At the PBEsol + non-self-consistent spin-orbit coupling on rescaled r2SCAN geometries level, an unsupported (0001) film with a thickness of 1.28 nm, made of tungsten monocarbide (WC) (P-6m2) (thickness 9 atomic layers, two W-terminated surfaces, plus an ordered top-side N adlayer, areal density 6.8 at./nm², T = 300 K, I ∥ [1-100]) (remark: not checked against measurements) shows a ballistic conductance per width (Fermi level shifted by -0.2 eV) of 7.62 G₀/nm, a ballistic conductance per width (Fermi level shifted by -0.1 eV) of 7.83 G₀/nm, a ballistic conductance per width (Fermi level shifted by +0.1 eV) of 6.84 G₀/nm and a ballistic conductance per width (Fermi level shifted by +0.2 eV) of 5.85 G₀/nm.
According to transition-state theory on r2SCAN+rVV10, a Ge adatom on Rh(100) (remark: this method missed its lab check on barriers; the program warned about an electronic state) has a rate per path of hopping in the easiest direction (25 °C) of 5.2e-05 s⁻¹, a rate per path of hopping in the easiest direction (100 °C) of 0.13 s⁻¹, a rate per path of hopping in the easiest direction (250 °C) of 1000 s⁻¹ and a rate per path of hopping in the easiest direction (400 °C) of 140000 s⁻¹.
According to r2SCAN, an O atom (bonded to 3 In and 1 Ga; 3.10 Å from the defect) at an O vacancy holding two H (charge 0; as two H on metals; the missing O was bonded to 1 In, 1 Ga and 2 Zn; nearest metals Zn at 1.9 Å, Zn at 2.0 Å, In at 2.2 Å, Ga at 2.3 Å and Ga at 3.6 Å) in amorphous In-Ga-Zn oxide (In:Ga:Zn = 1:4:1) (remark: such values missed their lab check; a learned potential made the glass; includes a lasting rearrangement of the glass) has a quadrupole coupling C_Q of ¹⁷O of 1.96 MHz and a field-gradient asymmetry η of 0.31.
According to r2SCAN with a full core hole, an O atom (neighbours Zn at 1.96 Å (which has 4 O), Zn at 2.02 Å (4 O), Zn at 2.09 Å (4 O), In at 2.20 Å (6 O)) in amorphous InGaZnO4 generated with a cooling rate of 3 K/ps (defect-free quenched configuration #7, spectral broadening 1 eV, measured ZnO peak used as the energy calibration standard) (remark: such values missed their lab check; a learned potential made the glass) has an onset of the O K-edge absorption (where the cross-section reaches 0.25 Mb) of 532.05 eV, a centroid of the O K-edge absorption (over 528 to 548 eV) of 538.20 eV, a peak energy of the O K-edge absorption (1st of 3 peaks) of 534.1 eV, a peak energy of the O K-edge absorption (2nd of 3 peaks) of 536.5 eV and a peak energy of the O K-edge absorption (3rd of 3 peaks) of 542.8 eV.